Calculated properties

Crystal & Space group & Case & measured & Functional & Remark & Result \\
\hline
tetragonal AlAgSe$_{2}$ & P-4m2 & - & AlAgSe2 (chalcopyrite, I-42d): density 5.07 g/cm³ (X-ray) & DFT-r2SCAN & - & lattice constant a 3.938 Å; lattice constant c 6.329 Å; density 4.953 g/cm³; mean distance to the nearest neighbour 2.471 Å \\
PbScO2F & P21/m & - & - & DFT-PBEsol & doubtful & lattice constant a 4.970 Å \\
orthorhombic Sn$_{2}$Ba$_{3}$O$_{7}$ & Cmmm & - & - & DFT-r2SCAN & - & lattice constant a 4.161 Å; lattice constant b 22.30 Å; lattice constant c 4.072 Å; density 6.691 g/cm³; mean distance to the nearest neighbour 2.252 Å \\
monoclinic PdSr$_{3}$Ba$_{2}$ & C2/m & - & - & DFT-r2SCAN & - & lattice constant a 7.531 Å; lattice constant b 22.54 Å; lattice constant c 4.508 Å; density 3.488 g/cm³; mean distance to the nearest neighbour 3.492 Å; mean distance from Pd to its 6 nearest neighbours 3.038 Å \\
Ba4SSe3 & Cmmm & - & - & DFT-r2SCAN & - & lattice constant a 9.324 Å; lattice constant b 13.18 Å; lattice constant c 4.661 Å; density 4.743 g/cm³; mean distance to the nearest neighbour 3.278 Å \\
Zr4CoPd & I422 & - & - & DFT-r2SCAN & - & lattice constant a 6.516 Å; lattice constant c 5.423 Å; density 7.649 g/cm³; mean distance to the nearest neighbour 2.763 Å; mean distance from Pd to its 10 nearest neighbours 2.773 Å \\
cubic ZrRb$_{2}$Br$_{6}$ & Fm-3m & - & - & DFT-r2SCAN & - & lattice constant a 10.77 Å; density 3.943 g/cm³; mean distance to the nearest neighbour 2.894 Å \\
tetragonal TaF$_{4}$ & I4/mmm & (001) biaxial strain, ε = -3% & - & r²SCAN+D3(BJ) & - & lattice constant a 3.943 Å; density 7.023 g/cm³; mean distance to the nearest neighbour 1.927 Å; shortest distance from F to its first shell of neighbours 1.897 Å; longest distance from F to its first shell of neighbours 1.971 Å \\